formula	space group	method	remark	result
monoclinic GdGaO2	P21/m	r2SCAN	the magnetic order is undecided	largest site-resolved magnetic moment 6.82 μB; saturation magnetisation μ_0M_s 0.00 T; Fermi-level spin polarization magnitude 0.00 %; magnetic energy difference ΔE = E_other − EFM (lowest-energy other order) -3 meV per magnetic atom
orthorhombic Ba2NiAs2	Cmce	r2SCAN	-	largest site-resolved magnetic moment 0.65 μB; saturation magnetisation μ_0M_s 0.00 T; magnetic energy difference ΔE = E_other − EFM (lowest-energy other order) -21 meV per magnetic atom
monoclinic Ti3VO5	Cm	r2SCAN	the magnetic order is undecided	largest site-resolved magnetic moment 1.75 μB; saturation magnetisation μ_0M_s 0.00 T; Fermi-level spin polarization magnitude 0.00 %; magnetic energy difference ΔE = E_other − EFM (lowest-energy other order) -1 meV per magnetic atom
monoclinic MnZrSe3	P21/m	r2SCAN+rVV10	-	largest site-resolved magnetic moment 4.24 μB; saturation magnetisation μ_0M_s 0.00 T; magnetic energy difference ΔE = E_other − EFM (lowest-energy other order) -40 meV per magnetic atom
monoclinic Ti2Zn3Sn	Pm	r2SCAN	-	largest site-resolved magnetic moment 0.66 μB; saturation magnetisation μ_0M_s 0.00 T; Fermi-level spin polarization magnitude 0.00 %; magnetic energy difference ΔE = E_other − EFM (lowest-energy other order) -6 meV per magnetic atom
tetragonal Be4SnS4	I4/m	r2SCAN+rVV10	-	largest site-resolved magnetic moment 0.33 μB; saturation magnetisation μ_0M_s 0.00 T; Fermi-level spin polarization magnitude 0.00 %; magnetic energy difference ΔE = E_other − EFM (lowest-energy other order) -23 meV per magnetic atom
CuFeSc2O5	Pna21	r2SCAN+U	the magnetic order is undecided	largest site-resolved magnetic moment 3.41 μB; saturation magnetisation μ_0M_s 0.00 T; magnetic energy difference ΔE = E_other − EFM (lowest-energy other order) 0.0 meV per magnetic atom
triclinic CuCoF3	P-1	r2SCAN+U	-	largest site-resolved magnetic moment 2.64 μB; saturation magnetisation μ_0M_s 0.00 T; Fermi-level spin polarization magnitude 0.00 %; magnetic energy difference ΔE = E_other − EFM (lowest-energy other order) -14 meV per magnetic atom